Q: What does HISS give for the (001) surface of LaRhIn2 (Cmcm) (11.9 Å film)?
A: The density of states within about 0.2 eV of the Fermi energy is 0.509 states/eV per atom.

Task: estimate the HSEsol result for a Na dopant on a Sr site in Sr$_{2}$CrTaO$_{6}$ (#87) (sublattice concentration 1/8) (remark: not the ground state).
Answer: computed largest gap near E$_{F}$ 3.244 eV, computed E$_{LUMO}$ − E$_{HOMO}$ 0.000 eV, cell spin magnetic moment 11 μ_B and maximum local spin moment 2.401 μ_B